Simulation summary

PtAl<sub>7</sub> [Fmmm, No. 69] / PBE+rVV10L / DOS within ~0.4 eV of E<sub>F</sub> 0.326 states/eV per atom